Within HSE06 ΔSCF on r²SCAN geometries, an In atom (neighbours O at 2.10, 2.14, 2.15 and 2.20 Å; H at 1.84 Å; nearest metal Zn at 3.00 Å; 1.84 Å from the defect) at interstitial H (charge -1; as H on metal; nearest metals In at 1.8 Å, Ga at 1.9 Å, Zn at 2.5 Å, Zn at 3.2 Å and In at 3.3 Å) in amorphous indium gallium zinc oxide with an atomic ratio of In:Ga:Zn = 2:1:3 (remark: not checked against measurements; a learned potential made the glass; usually not the lowest form at this charge; includes a lasting rearrangement of the glass; without the cell's charged background, about 0.2 eV higher per unit of positive charge) is found to have a core-level In 3d binding-energy shift (relative to its element's mean in the defect-free film) of 0.01 eV.